Simulation summary

tetragonal AgCu2SbS4 (space group I-4) by HSE06 => enthalpy of formation -0.27 eV/atom